DFT results

Within GGA-PBEsol, Cs2NiBrCl5 (I4mm, tetragonal) ((001) biaxial strain, ε∥ = +2.4%, ε⊥ = 0) is found to have an E(ε) − E(0) of 2.156 meV atom⁻¹ and an average in-plane stress (tensile positive) of 0.599 GPa.
YNiIn (P-62m, hexagonal) (biaxially strained by +1% in the (10-10) plane) was studied in GGA-PBEsol (remark: doubtful), where its E(ε) − E(0) equals 1.433 meV atom⁻¹.